Simulation summary

free-standing HfO2 slab (parent phase: polar orthorhombic Pca21, orientation: (010), cation layers: 2), c as the polar axis, 2 O removed from each side per 26 Å² cell, 2 F added for every O removed | r2SCAN on r2SCAN+rVV10 geometries (remark: not checked against measurements; the film left that phase as it relaxed, and what it became depends on the search) | surface excess energy per unit area, averaged over the top and bottom surfaces and referenced to the crystal and free HF and H2O at 0 K -1.594 J m⁻² | E_form referenced to monoclinic P21/c bulk and free molecular HF and H2O at 0 K -1247.4 meV per cation | ΔE_rxn per O exchanged for 2 F (clean-slab reference, HF consumed, H2O formed, negative if favored) -2.915 eV | magnitude of the vacuum-level offset between the two faces 0.00 eV
a free-standing (0001) film of 6 cation layers cut from wurtzite (P63mc) AlN, bare | PBEsol on r2SCAN+rVV10 geometries (remark: not checked against measurements; unsure, as the film's gap is nearly or fully closed in r2SCAN+rVV10; includes the effect of the field from its faces' net charge; it may have no barrier to the lower form; only metastable) | surface excess energy per unit area relative to the parent crystal, averaged over both sides 3.612 J m⁻² | energy referenced to the bulk hexagonal wurtzite (P63mc) crystal 626.0 meV per cation
a free-standing (100) film of 3 cation layers cut from polar orthorhombic (Pca21) ZrO2, polar axis c, bare | r2SCAN on r2SCAN+rVV10 geometries (remark: not checked against measurements; the film left that phase as it relaxed, and what it became depends on the search) | surface excess energy per unit area relative to the parent crystal, averaged over both sides 1.403 J m⁻² | E − E(bulk monoclinic P21/c) 801.5 meV per cation | magnitude of the vacuum-level offset between the two faces 0.01 eV
t-Hf0.5Zr0.5O2 (100) slab in vacuum (P42/nmc, 8 cation layers), Miller indices referred to a 3.6 × 3.6 × 5.2 Å cell, alternating Hf and Zr planes, 1 O replaced by NH per 37 Å² cell on each surface | one-shot HSE06 on r2SCAN+rVV10 orbitals and geometries (remark: not checked against measurements; the film left that phase as it relaxed, and what it became depends on the search) | surface excess energy per unit area, averaged over the top and bottom surfaces and referenced to the crystal and free NH3 and H2O at 0 K 1.663 J m⁻² | E_form referenced to monoclinic P21/c bulk and free molecular NH3 and H2O at 0 K 606.9 meV per cation
a free-standing (-201) film of 4 cation layers cut from θ (C2/m) Al2O3, indexed on a 11.8 × 2.9 × 5.6 Å cell, bare | r2SCAN+rVV10 (remark: not checked against measurements; the film left that phase as it relaxed, and what it became depends on the search) | surface excess energy per unit area relative to the parent crystal, averaged over both sides 1.670 J m⁻² | energy relative to the bulk α (corundum, R-3c) phase 612.3 meV per cation | magnitude of the vacuum-level offset between the two faces 0.00 eV